Calculated properties

Sn6Au2NiPd (P21/c); r2SCAN+rVV10; density of states within about 0.4 eV of the Fermi energy: 0.380 states/eV per atom
ordered Ta0.2Nb0.8C (R-3m), Vac(Nb)[0] defect (site 1 of 2), 40-atom cell; BEEF-vdW; density of states within about 0.4 eV of the Fermi energy: 0.326 states/eV per atom
Hf2Sc2N3 (P-1); DFT (PBEsol); density of states within about 0.4 eV of the Fermi energy: 0.312 states/eV per atom
ordered Zr0.5Ti0.5Te2 (P2/m), Ni(Ti) defect, 1 in 4; DFT (LDA); density of states within about 0.4 eV of the Fermi energy: 0.540 states/eV per atom